crystal, space group, functional, mean distance d_avg of the 6 nearest atoms from the Li site [Å]
InLiBr2I2, "P2/m, monoclinic", PBE+D3(BJ), 2.808